DFT results

O vacancy with 2 added H atoms near the amorphous Al<sub>2</sub>O<sub>3</sub>/amorphous InGaZn<sub>4</sub>O<sub>7</sub> interface, 6.4 Å into the amorphous InGaZn4O7 from interface 1; r2SCAN (remark: one site in one model; the passivant doesn't stay bonded at the defect; a nearby site is lower; a lower state of another sort isn't counted; includes a wider rearrangement of the stack; not checked against measurements); binding energy (positive if bound) relative to 2 free H atoms (Fermi level at the CBM of amorphous InGaZn4O7): 6.12 eV
amorphous 1:3:6 indium-gallium-zinc oxide, Zn atom (bonded to 4 O; 3.46 Å from the defect) at interstitial H (charge -1; as a hydroxyl; nearest metals Zn at 2.4 Å, Ga at 2.4 Å, Zn at 2.6 Å, Ga at 2.9 Å and Zn at 3.2 Å); r2SCAN (remark: such values missed their lab check; a learned potential made the glass; it may ionize in a larger cell; metals trap two of the electrons, and in HSE06 such forms are almost never as stable as charge +1); quadrupole coupling C_Q of ⁶⁷Zn: 14.2 MHz; field-gradient asymmetry η: 0.22
Ga<sub>2</sub>O<sub>3</sub> with an amorphous structure, Ga atom (neighbours O at 1.89, 1.90, 1.98, 2.02, 2.08 and 2.11 Å; nearest metal Ga at 2.94 Å; 4.27 Å from the defect) at an O vacancy (charge +1; the missing O was bonded to 4 Ga; nearest metals Ga at 1.7 Å, Ga at 2.1 Å, Ga at 2.2 Å, Ga at 2.3 Å and Ga at 3.3 Å); LAK on r2SCAN geometries (remark: not checked against measurements; a learned potential made the glass; the isotropic part lacks core polarization; this form is never the stable one in HSE06); isotropic ⁶⁹Ga hyperfine coupling: 57.8 MHz; principal ⁶⁹Ga hyperfine value (smallest in size): 54.5 MHz; principal ⁶⁹Ga hyperfine value (middle in size): 54.8 MHz; principal ⁶⁹Ga hyperfine value (largest in size): 64.0 MHz
β-Si<sub>3</sub>N<sub>4</sub>(0001) slab terminated by 6.0 NH<sub>2</sub> and 6.0 NH per square nanometer of surface, F atom (bonded to W; one of 6 alike) of intact adsorbed WF6, coverage 0.67 per nm²; HSE06 ΔSCF on r2SCAN+rVV10 geometries (remark: its lab check passed, but had no case like this; less sure, as electrons probably drifted into a level that the hole pulls down); core-level F 1s binding energy (from the vacuum level of the adsorbate-free surface, calibrated to one measured line): 689.65 eV
CH<sub>3</sub>C(CH<sub>2</sub>)CH<sub>3</sub>(ads) → CH<sub>3</sub>C(CH<sub>2</sub>)CH<sub>2</sub>(ads) + H(ads) on the Cu(111) surface; r2SCAN+rVV10//rev-vdW-DF2 (remark: not checked against measurements); reaction energy (each species adsorbed separately): 0.24 eV
hydroxylated α-Al2O3(0001), with 15.3 bridging OH per nm², after replacing 10.2 OH per nm² by F, reaction OH(surface) + HF(g) → F(surface) + H2O(g), 1.37 nm² cell; r2SCAN+rVV10 (remark: not checked against measurements); mean reaction energy (from zero up to this coverage): -0.55 eV; mean reaction energy (from 5.1 per nm² up to this coverage): -0.41 eV
a-SiO<sub>2</sub> (4.1 OH/nm²), band of the bend of OH bonded to Si (mixed with the Si-O stretch of OH bonded to Si; motion of the slab's own bonds; the 2nd highest in wavenumber of 4 such; one mode per cell) at the reacting site before the step O-H* + SiMe3(NMe2) → O-SiMe2(NMe2)* + CH4, 1.5 nm² cell; PBEsol (remark: not checked against measurements; one small patch, and a learned potential made the glass; rough, from few k-points); infrared intensity (per cell, summed over both in-plane directions): 41 km/mol
gaseous V(SH)3, name: tris(sulfanyl)vanadium; ωB97X-D3(BJ); Hirshfeld charge on the V atom: 0.33 e; least positive Hirshfeld charge on one sulfanyl ligand: -0.12 e; most positive Hirshfeld charge on one sulfanyl ligand: -0.10 e; Hirshfeld spin population on the V atom: 2.02; lowest Hirshfeld spin population on one sulfanyl ligand: -0.02; highest Hirshfeld spin population on one sulfanyl ligand: 0.00
*CoH(PF<sub>3</sub>)<sub>3</sub> → *Co(PF<sub>3</sub>)<sub>3</sub> + *H on the Co/Si-terminated CoSi(100) facet; rev-vdW-DF2; Co-H distance in the transition state (breaking bond): 2.46 Å; magnitude of the transition state's imaginary frequency (rigid slab): 188 cm-1; net Bader charge on the adsorbate in the transition state: -0.54 e; zero-point correction to the forward barrier: -0.03 eV
gaseous PEt2, name: diethylphosphorus; CCSD(T)//ωB97X-D3(BJ) (remark: not checked against measurements); vertical ionization energy: 7.94 eV; adiabatic ionization energy: 7.46 eV; vertical electron affinity: 0.65 eV; adiabatic electron affinity: 0.82 eV; anion vertical detachment energy: 0.87 eV
zincblende aluminum arsenide, Fe<sub>Al</sub>, neutral, 5 unpaired electrons; r2SCAN; distance from Fe to As (the 4 nearest As): 2.44 Å; stretching force constant between Fe and As (the 4 nearest As): 5.3 eV/Å²
gas-phase dissociation SnHEt → SnH + C2H5; PBE0-D3(BJ)//ωB97X-D3(BJ) (remark: not checked against measurements); bond dissociation energy at 0 K: 2.04 eV
amorphous 3:1:2 indium-gallium-zinc oxide, O atom (bonded to 3 In and 1 Zn at 1.94 to 2.25 Å), defect-free, quenched sample 4; r2SCAN (remark: such values missed their lab check; a learned potential made the glass); quadrupole coupling C_Q of ¹⁷O: 1.35 MHz; field-gradient asymmetry η: 0.72
cubic Y2O3 (space group Ia-3), P on O's site; HSE06; distance from the P atom to its nearest neighbour, O (charge +5): 1.59 Å; displacement of the P atom from the lattice site (charge +5): 2.36 Å; distance from the P atom to its nearest neighbour, O (charge +1): 1.76 Å; displacement of the P atom from the lattice site (charge +1): 1.46 Å; distance from the P atom to its nearest neighbour, Y (charge -1): 2.49 Å; displacement of the P atom from the lattice site (charge -1): 0.58 Å
clean Ir(111), C atom (bonded to 3 H and Si; one of 2 alike) of intact adsorbed SiMe2(NMe2)2, coverage 0.98 per nm²; r2SCAN on r2SCAN+rVV10 geometries; Bader charge of C (ground state): -0.77 e; range of the initial-state C 1s shifts over the like atoms (highest less lowest): 0.27 eV
the reaction Ti(N(CH3)2)2(Cp)* → Ti(N(CH3)2)2* + (Cp)* on Al-terminated Al3Ti(110); rev-vdW-DF2 (remark: the saddle has no imaginary mode on a rigid slab; a much lower path may exist; DFT didn't follow the whole path); Ti-C distance in the transition state (breaking bond): 3.91 Å; net Bader charge on the adsorbate in the transition state: -1.22 e; zero-point correction to the forward barrier: -0.14 eV
H-terminated Si(100)-(2×1) (one H per dimer atom), C atom (in C5H3F6O2; bonded to H, O and 2 C) of reacted hexafluoroacetylacetone (enol) (turned into C5H3F6O2 (with H from the slab, on Si)), coverage 0.85 per nm²; HSE06 ΔSCF on r2SCAN+rVV10 geometries (remark: its lab check passed, but had no case like this; other products may be lower); core-level C 1s binding energy (from the vacuum level of the adsorbate-free surface, calibrated to one measured line): 292.10 eV
hexagonal germanium oxide, Mo<sub>Ge</sub>; r2SCAN (remark: the spin is unsure); unpaired electrons (charge +2): 0.0; unpaired electrons (charge +1): 1; unpaired electrons (charge 0): 2; local moment on the Mo atom (charge +1, in its PAW sphere): 0.78 μB; local moment on the Mo atom (charge 0, in its PAW sphere): 1.60 μB
zincblende gallium(III) arsenide, F<sub>As</sub>, charge +2, atom: As with 4 Ga at 2.39 to 2.49 Å, 4.7 Å from the defect; HSE06 ΔSCF on r2SCAN geometries (remark: such values missed their lab check; one k-point can split like atoms by about 0.3 eV); core-level As 3d binding-energy shift (relative to the perfect crystal): 0.58 eV
an isolated pair of neutral He and W atoms, lowest electronic state found, relative to the separate atoms; scalar-relativistic LDA (remark: not checked against measurements; lacks spin-orbit coupling, which matters here); interaction energy (0.6 Å apart): 140.5 eV; interaction energy (0.7 Å apart): 82.71 eV; interaction energy (0.8 Å apart): 50.44 eV; interaction energy (0.9 Å apart): 31.33 eV; interaction energy (1 Å apart): 19.61 eV; interaction energy (1.1 Å apart): 12.25 eV
CCHCHCC adsorbed on Al/Ir-terminated IrAl(110); rev-vdW-DF2; shortest bond from adsorbate C to surface Al: 2.00 Å; shortest bond from adsorbate C to surface Ir: 2.03 Å; longest C-C bond length within the adsorbate: 1.40 Å; C-H bond length within the adsorbate: 1.09 Å
silicon vacancy (V_Si) in the vicinity of the Si(110)-SiO<sub>2</sub> interface, 1.0 Å into the Si from interface 1, at a site bonded to 1 O + 3 Si; r2SCAN (remark: one site in one model; shallow levels aren't counted; includes a wider rearrangement of the stack); stable charge across the gap of Si: 0.00 e
gas-phase MoOCl<sub>4</sub>·Si(NH<sub>2</sub>)(OSiH<sub>3</sub>)<sub>3</sub> reactant adduct prior to conversion into Mo(NHSi(OSiH<sub>3</sub>)<sub>3</sub>)(OH)Cl<sub>4</sub>, singlet; second reactant: a molecular model of an amino group on oxide; surface modeled: silicon oxynitride; ωB97X-D3(BJ); H-N distance (bond that the reaction breaks): 1.02 Å; H-N Mayer bond order (bond that the reaction breaks): 0.91; Mo-N distance (bond that the reaction forms): 2.27 Å; Mo-N Mayer bond order (bond that the reaction forms): 0.50; H-O distance (bond that the reaction forms): 3.38 Å; H-O Mayer bond order (bond that the reaction forms): 0.00
polar orthorhombic (Pca21) Hf0.5Zr0.5O2 with In on 12.5% of the cation sites and Nb on 12.5% of the cation sites, stress-free, one quasi-random Hf12Zr12In4Nb4O64 cell; PBEsol (remark: not checked against measurements); Hill bulk modulus: 187 GPa; Hill shear modulus: 98 GPa